Within transition-state theory on r²SCAN+rVV10, the reaction NiCp2 → C10H9Ni* + H* (by C-H scission, with the H going to the surface's N; NiCp2 = bis(cyclopentadienyl)nickel) on TiN (100), bare (1.16 nm² periodic slab, gas held at 10 Pa) (remark: this method missed its lab check on sticking probabilities; a higher saddle may lie on the way; a lower path may exist; the adsorbed molecule has a nearly broken bond; the product can fall back, so it assumes a further step that takes 1 s; with estimated vibrations) is found to have a lg(r_net / s⁻¹) per site, competing pathways excluded, T = 150 °C of -8.5, a lg(r_net / s⁻¹) per site, competing pathways excluded, T = 250 °C of -6.9, a lg(r_net / s⁻¹) per site, competing pathways excluded, T = 350 °C of -5.8 and a lg(r_net / s⁻¹) per site, competing pathways excluded, T = 450 °C of -5.5.
Within transition-state theory on HSE06-D3(BJ)//r²SCAN+rVV10, bis(ethylcyclopentadienyl)ruthenium adsorbed on aminated monoclinic HfO2(001) with 3.8 × 10¹⁴ cm⁻² bridging NH2 and 3.8 × 10¹⁴ cm⁻² bridging OH (1.06 nm² surface unit cell) (remark: not checked against measurements; crowded by its periodic images; the slab has a lower form) is found to have an activation energy of non-dissociative desorption at 250 °C (Arrhenius) of 1.09 eV, a log10 of the rate constant for non-dissociative desorption in s⁻¹ at 150 °C of 4.8, a log10 of the rate constant for non-dissociative desorption in s⁻¹ at 250 °C of 7.4, a log10 of the rate constant for non-dissociative desorption in s⁻¹ at 350 °C of 9.0 and a log10 of the rate constant for non-dissociative desorption in s⁻¹ at 450 °C of 10.2.